wolframite-type ScNbO4 [P2/c], Ni substituting for Sc, 1 in 4 / mBJ / total spin magnetic moment of the cell 3 μB / maximum atom-resolved spin moment 2.177 μB